Crystal	Case	Method	Remark	Infrared intensity lost (per cell, as that of one line of the same height) [km/mol]
Si(111), with one OH on each top Si atom	loss peak (mostly the O-H stretch of OH bonded to Si) in the infrared difference spectrum (after less before, reacting groups only, field normal to the surface, 20 cm-1 line width) of the step O-H* + SiMe3(NMe2) → O-SiMe3* + HNMe2, 1.2 nm² cell	r2SCAN+rVV10	not checked against measurements; an idealized termination; the product may have lower forms	46
α-cristobalite SiO$_{2}$(101) surface with 4.9 single silanol groups per nm²	loss peak (mostly the O-H stretch of weakly hydrogen-bonded OH bonded to Si; the lower in wavenumber of 2 such) in the infrared difference spectrum (after less before, reacting groups only, field normal to the surface, 20 cm-1 line width) of the step O-H* + InMe3 → O-InMe2* + CH4, 1.6 nm² cell	r2SCAN+rVV10	not checked against measurements; the product may have lower forms	18